Simulation summary

* MgRuGe2 (Cmcm): r²SCAN imaginary dielectric function ε_2 (interband only) at 0.5 eV 35, imaginary dielectric function ε_2 (interband only) at 0.75 eV 49, imaginary dielectric function ε_2 (interband only) at 1 eV 20, imaginary dielectric function ε_2 (interband only) at 1.25 eV 17, imaginary dielectric function ε_2 (interband only) at 1.5 eV 18, imaginary dielectric function ε_2 (interband only) at 2 eV 18
* CaPt₄Zn₈ intermetallic (No. 139): r²SCAN imaginary dielectric function ε_2 (interband only) at 3 eV 6.9, imaginary dielectric function ε_2 (interband only) at 5 eV 6.4
* Y3NiPd (C2/m): r²SCAN imaginary dielectric function ε_2 (interband only) at 3 eV 9.4, imaginary dielectric function ε_2 (interband only) at 5 eV 5.7
* Ba₂PdPt₃In₄ intermetallic (No. 115): r²SCAN imaginary dielectric function ε_2 (interband only) at 0.5 eV 61, imaginary dielectric function ε_2 (interband only) at 0.75 eV 39, imaginary dielectric function ε_2 (interband only) at 1 eV 32, imaginary dielectric function ε_2 (interband only) at 1.25 eV 25, imaginary dielectric function ε_2 (interband only) at 1.5 eV 21, imaginary dielectric function ε_2 (interband only) at 2 eV 13
* Ta₅Ga₂Al intermetallic (No. 140): r²SCAN imaginary dielectric function ε_2 (interband only) at 0.5 eV 77, imaginary dielectric function ε_2 (interband only) at 0.75 eV 48, imaginary dielectric function ε_2 (interband only) at 1 eV 31, imaginary dielectric function ε_2 (interband only) at 1.25 eV 25, imaginary dielectric function ε_2 (interband only) at 1.5 eV 26, imaginary dielectric function ε_2 (interband only) at 2 eV 21
* LaAgAl₂ intermetallic (No. 166): r²SCAN imaginary dielectric function ε_2 (interband only) at 3 eV 13, imaginary dielectric function ε_2 (interband only) at 5 eV 7.6
* BaPdZn₂ intermetallic (No. 160): r²SCAN imaginary dielectric function ε_2 (interband only) at 0.5 eV 53, imaginary dielectric function ε_2 (interband only) at 0.75 eV 33, imaginary dielectric function ε_2 (interband only) at 1 eV 25, imaginary dielectric function ε_2 (interband only) at 1.25 eV 19, imaginary dielectric function ε_2 (interband only) at 1.5 eV 12, imaginary dielectric function ε_2 (interband only) at 2 eV 9.1
* ScHfSn4 (Amm2): r²SCAN imaginary dielectric function ε_2 (interband only) at 3 eV 20, imaginary dielectric function ε_2 (interband only) at 5 eV 10